Computed values

Calculations on the vacancy-hydrogen pair (V_Al–Hᵢ) in θ-Al₂O₃ (C2/m) (charge -1, spin 1/2, on the Al site with 4 O at a mean 1.77 Å, about Cs symmetry, nucleus: O with 4 Al at 1.80 to 2.02 Å, 2.61 Å from the atom with the most spin, mean of 2 alike) with hybrid DFT (HSE06) yield a p-projected spin magnetization within the atom's PAW sphere of 0.026 electrons.
Calculations on the hafnium-vacancy pair (HfAl–VN) in AlN (charge +1, spin 1/2, about Cs symmetry, nucleus: N with 4 Al at 1.86 to 1.91 Å, 4.23 Å from the atom with the most spin, mean of 2 alike) with hybrid DFT (HSE06) yield a p-projected spin magnetization within the atom's PAW sphere of 0.004 electrons.
With hybrid DFT (HSE06), we obtain for the aluminum-nitrogen pair (AlHf–NO) in ferroelectric orthorhombic HfO₂ (charge +3, spin 1/2, on the O site with 3 Hf at a mean 2.10 Å, about C1 symmetry, nucleus: O with 1 N at 1.35 Å and 2 Hf at 2.21 to 2.29 Å, 1.35 Å from the atom with the most spin) (remark: the electron may be partly the host's own) a p-projected spin magnetization within the atom's PAW sphere of 0.085 electrons.
With hybrid DFT (HSE06), we obtain for a substitutional rhodium impurity at the hafnium site (RhHf) in HfO₄Zr (Pc) (polar orthorhombic phase, Hf and Zr in alternate (001) planes, charge -2, spin 1/2, about C1 symmetry, nucleus: O with 1 Hf at 2.03 Å and 2 Zr at 2.03 to 2.12 Å, 2.83 Å from the atom with the most spin) a p-projected spin magnetization within the atom's PAW sphere of 0.006 electrons.